Simulation summary

Within r2SCAN molecular dynamics, a knocked-on tellurium atom in antimony tritelluride (quintuple-layer tetradymite, 6 bonded Sb, 140 atoms at 0 K with the r2SCAN+rVV10 lattice, PKA direction roughly 3° from [11-20], 45° from pointing at a bonded neighbour, its line passing 0.2 Å from the Te atom 4.3 Å ahead, a single 22.6 eV recoil event) is found to have an instantaneous KE of the primary recoil (t = 6.85 fs) of 22.26 eV, an instantaneous KE of the primary recoil (t = 10.74 fs) of 21.74 eV, an instantaneous KE of the primary recoil (t = 16.67 fs) of 20.46 eV, an instantaneous KE of the primary recoil (t = 24.96 fs) of 17.75 eV, an instantaneous KE of the primary recoil (t = 36.4 fs) of 13.22 eV and an instantaneous KE of the primary recoil (t = 55.67 fs) of 1.53 eV.

A knocked-on gallium atom in gallium(III) antimonide (F-43m, #216) (E_recoil = 11.9 eV, single run, T = 0 K, N = 144 atoms, CN = 4 (Sb), PKA direction [1 1 0.17], 28° off the PKA→Sb bond vector, impact parameter b = 0.5 Å to Ga 4.3 Å ahead) was studied in r2SCAN molecular dynamics, where its instantaneous KE of the primary recoil (t = 6.95 fs) equals 11.16 eV, its instantaneous KE of the primary recoil (t = 8.97 fs) equals 10.62 eV, its instantaneous KE of the primary recoil (t = 13.2 fs) equals 8.97 eV, its instantaneous KE of the primary recoil (t = 17.86 fs) equals 6.72 eV, its instantaneous KE of the primary recoil (t = 26.37 fs) equals 4.62 eV and its instantaneous KE of the primary recoil (t = 38.72 fs) equals 5.05 eV.

A knocked-on gallium atom in gallium monophosphide (F-43m, #216) (E_recoil = 35.7 eV, single run, T = 0 K, N = 144 atoms, CN = 4 (P), PKA direction [1 1 0.17], 28° off the PKA→P bond vector, impact parameter b = 0.5 Å to Ga 3.8 Å ahead) was studied in r2SCAN molecular dynamics, where its instantaneous KE of the primary recoil (t = 57.6 fs) equals 3.07 eV, its instantaneous KE of the primary recoil (t = 86.4 fs) equals 1.93 eV, its instantaneous KE of the primary recoil (t = 130.55 fs) equals 0.62 eV, its instantaneous KE of the primary recoil (t = 194.48 fs) equals 0.26 eV, its instantaneous KE of the primary recoil (t = 291.74 fs) equals 0.46 eV and its instantaneous KE of the primary recoil (t = 434.2 fs) equals 1.15 eV.

Within r2SCAN molecular dynamics, a knocked-on aluminum atom in aluminium arsenide (F-43m, #216) (single 11.9 eV recoil event in a 144-atom cell at 0 K, 4-fold As coordination, launched ~3° from [110] and 38° from the vector to a bonded neighbour, initial line of flight passing 0.2 Å from the Al atom 4.0 Å ahead) is found to have an instantaneous KE of the primary recoil (t = 407.79 fs) of 0.09 eV and an instantaneous KE of the primary recoil (t = 607.45 fs) of 0.11 eV.

Within r2SCAN molecular dynamics, a recoiling Ga atom in InGaAs2 (CuAu-ordered zinc blende structure, bonded to 4 As, 144-atom cell at 0 K, kicked about 3° off [111], 5° from pointing at a bonded neighbour, on a line that passes 0.2 Å from the As atom 2.5 Å ahead, one trajectory after a recoil of 13.1 eV) is found to have an instantaneous KE of the primary recoil (t = 6.78 fs) of 12.01 eV, an instantaneous KE of the primary recoil (t = 8.73 fs) of 11.08 eV, an instantaneous KE of the primary recoil (t = 12.93 fs) of 7.74 eV, an instantaneous KE of the primary recoil (t = 18.32 fs) of 2.48 eV, an instantaneous KE of the primary recoil (t = 27.07 fs) of 0.18 eV and an instantaneous KE of the primary recoil (t = 38.35 fs) of 0.50 eV.

A knocked-on oxygen atom in indium gallium zinc oxide (layered, Ga/Zn-ordered structure, axes b < a < c, bonded to 3 In and 1 Zn, 182-atom cell at 0 K, kicked about 3° off [001], 60° from pointing at a bonded neighbour, on a line that passes 1.7 Å from the Zn atom 4.1 Å ahead, one trajectory after a recoil of 14.3 eV) was studied in r2SCAN molecular dynamics (remark: may be off, as a trajectory didn't conserve energy well), where its instantaneous KE of the primary recoil (t = 2.57 fs) equals 13.56 eV, its instantaneous KE of the primary recoil (t = 4.29 fs) equals 12.51 eV, its instantaneous KE of the primary recoil (t = 6.03 fs) equals 11.29 eV, its instantaneous KE of the primary recoil (t = 8.78 fs) equals 9.43 eV, its instantaneous KE of the primary recoil (t = 12.82 fs) equals 7.21 eV and its instantaneous KE of the primary recoil (t = 18.65 fs) equals 4.78 eV.

A recoiling B atom in BN (F-43m) (bonded to 4 N, 184-atom cell at 0 K, kicked about 3° off [111], 3° from pointing at a bonded neighbour, on a line that passes 0.1 Å from the N atom 1.6 Å ahead, one trajectory after a recoil of 39.1 eV) was studied in r2SCAN molecular dynamics, where its instantaneous KE of the primary recoil (t = 2.13 fs) equals 29.16 eV, its instantaneous KE of the primary recoil (t = 3 fs) equals 14.91 eV, its instantaneous KE of the primary recoil (t = 4.51 fs) equals 0.35 eV, its instantaneous KE of the primary recoil (t = 6.9 fs) equals 2.45 eV, its instantaneous KE of the primary recoil (t = 10.52 fs) equals 4.08 eV and its instantaneous KE of the primary recoil (t = 15.48 fs) equals 4.23 eV.

A recoiling O atom in Si2N2O (sinoite structure, axes c < b < a, bonded to 2 Si, 200-atom cell at 0 K, kicked along [-0.15 1 0.99], 64° from pointing at a bonded neighbour, on a line that passes 0.7 Å from the O atom 3.3 Å ahead, one trajectory after a recoil of 15.7 eV) was studied in r2SCAN molecular dynamics, where its instantaneous KE of the primary recoil (t = 28.48 fs) equals 1.44 eV, its instantaneous KE of the primary recoil (t = 41.82 fs) equals 0.76 eV, its instantaneous KE of the primary recoil (t = 62.89 fs) equals 0.25 eV, its instantaneous KE of the primary recoil (t = 93.68 fs) equals 0.08 eV, its instantaneous KE of the primary recoil (t = 138.55 fs) equals 0.05 eV and its instantaneous KE of the primary recoil (t = 209.64 fs) equals 0.15 eV.